{"formula": "NH3-assisted hydrolysis of the Si–O bond in the SiO2 cluster model Si(OH)F2-OSiH3 in aqueous solution", "case": "3 further explicit waters, etchant at 1 mol/L, associative path", "xc": "ωB97M-V/SMD//B3LYP-D4", "remark": "this method missed its lab check; the change with temperature is unreliable", "Gibbs energy barrier at 80 °C (largest rise from the reactants or any minimum reached first) [kJ/mol]": 64.5, "log10 of the Eyring rate per bond in s⁻¹ (80 °C, 1 mol/L of etchant)": 3.3}
{"formula": "H3PO4-assisted hydrolysis of the Si–O bond in the SiO2 cluster model Si(OH)F2-OSiH3 in aqueous solution", "case": "3 further explicit waters, etchant at 1 mol/L, associative path", "xc": "ωB97M-V/SMD//B3LYP-D4", "remark": "this method missed its lab check; the change with temperature is unreliable", "Gibbs energy barrier at 80 °C (largest rise from the reactants or any minimum reached first) [kJ/mol]": 71.7, "log10 of the Eyring rate per bond in s⁻¹ (80 °C, 1 mol/L of etchant)": 2.3, "Gibbs energy barrier at 160 °C (largest rise from the reactants or any minimum reached first) [kJ/mol]": 89.6, "log10 of the Eyring rate per bond in s⁻¹ (160 °C, 1 mol/L of etchant)": 2.1}